Simulation summary

antifluorite Mg<sub>2</sub>Ge (#225) by PW91 (remark: without LO-TO splitting) => ω<sub>max</sub>(Γ) 249 1/cm
MnTiO<sub>2</sub>Br<sub>2</sub> (#25), under uniaxial strain of +2% in the [100] direction, other dimensions fixed by rev-vdW-DF2 => max. atomic spin moment m<sub>s</sub> 4.314 Bohr magnetons, strain energy 2.832 meV atom⁻¹, stress along the uniaxial loading direction (positive for tension) 2.564 GPa
W5GeSi9 (Fmm2) by PET-MAD-S 1.6 (machine-learned potential) (remark: without LO-TO splitting) => ω<sub>max</sub>(Γ) 438 1/cm
molybdenum cobalt nickel silicide MoCoNiSi<sub>3</sub> (#160), +1.6% isotropic strain within the (0001) plane by DFT (PBEsol) => strain perpendicular to the (0001) plane -1.429 %
Cu<sub>4</sub>Cl<sub>3</sub>Br (#123) by PET-MAD-S 1.6 (machine-learned potential) => V/N 16.8 Å^3/atom
hexagonal diamond Si (#194), +0.5% isotropic strain within the (10-10) plane by GW (G0W0@LDA) => computed minimum vertical band gap 1.526 eV [experimental value: unstrained Si (Fd-3m): smallest direct gap = 3.45 eV (low temperature)]
gold cobalt arsenide AuCoAs<sub>2</sub> (#164), +3% isotropic strain within the (10-10) plane by WC => V/N 16.8 Å^3/atom
ZnSiTe3 (R3c) by WC (remark: without LO-TO splitting) => ω<sub>max</sub>(Γ) 284 1/cm